{"compound": "YScRhPd", "space_group": "Imm2", "method": "PET-MAD-S 1.6 (machine-learned potential)", "volume [Å³/atom]": 19.0}
{"compound": "Ga₂CuS₃I", "space_group": "P1, no. 1", "method": "PET-OMAD-S (machine-learned potential)", "volume [Å³/atom]": 21.8}